Task: estimate the r2SCAN+rVV10 result for the band of the symmetric N-C stretch of CH3 bonded to N (2 modes per cell) at the reacting site after the step O-H* + Mo(NMe2)4 → O-Mo(NMe2)3* + HNMe2 on hydroxylated α-cristobalite SiO₂(101) (single silanols, 4.9 OH/nm²) (simulation cell of 1.6 nm²) (remark: not checked against measurements; the product may have lower forms).
Answer: infrared intensity I_⊥ (per cell, field perpendicular to the surface plane) 29 km/mol